Calculated properties

## ZrSnSe4 (space group Imm2, #44)
r²SCAN's bands fitted to HSE06's (with spin-orbit coupling) results
E_CBM − E_VBM of the bands used (HSE06+SOC): 1.09 eV